We ran RPBE on the jump of one solute In atom into a neighboring Mo vacancy in Mo [Im-3m] (2.73 Å jump with fractional vector 0.5, 0.5, 0.5) (remark: not checked against measurements) and found that its migration barrier is 0.42 eV.
We ran r2SCAN ΔSCF on r2SCAN+rVV10 geometries on a C atom (in CH3O2; bonded to 2 H and 2 O) of reacted HCOOH (turned into CH3O2 (with H from the slab, on Si)) on Si0.5Ge0.5(100)-(2×1), with one H on each dimer atom (coverage 0.82 per nm²) (remark: one random arrangement of the alloy; other products may be lower) and found that its C 1s core-electron binding energy (CEBE) from the adsorbate-free substrate's vacuum level on a scale anchored to one measured line is 292.51 eV.
We ran DFT-PBEsol on interstitial Cl at the 60° dislocation with Burgers vector b = 1/2⟨110⟩ in iridium [Fm3̄m] (Burgers vector b = 1/2⟨110⟩, ξ = ⟨110⟩, glide on (111), linear defect density of 1 per 8.1 Å) and found that its shortest interatomic distance to Cl at the core is 2.3 Å, its net charge of Cl at the dislocation core from Löwdin population analysis is 0.11 e, its lowest-energy site to core center distance is 6.0 Å and its percentage excess in Voronoi volume at its preferred site in the pristine core is 5.1 %.
We ran transition-state theory on ωB97M-V//PBE0-D3(BJ) on the gas-phase reaction Rh(C5Me5)(cod) + H2 → RhH(cod) + C5Me5H (cod: 1,5-cyclooctadiene) (remark: not checked against measurements; the saddle lies below the separated products; oxidative addition wasn't searched) and found that its common logarithm of the pseudo-unimolecular rate constant in s⁻¹ at 200 °C with the co-reactant at 100 Pa is -16.8, its common logarithm of the pseudo-unimolecular rate constant in s⁻¹ at 300 °C with the co-reactant at 100 Pa is -13.2 and its common logarithm of the pseudo-unimolecular rate constant in s⁻¹ at 400 °C with the co-reactant at 100 Pa is -10.8.